formula & symmetry & case & method & WF [eV] \\
\hline
MgYPd4Sn2 & R-3m, #166 & (10-10) surface plane, 4.0 Å film & hybrid DFT (HSE06) & 3.46 \\
Ta3In2Se6 & R32, #155 & (10-11) surface plane, 10.1 Å film & DFT (r2SCAN) & 4.13 \\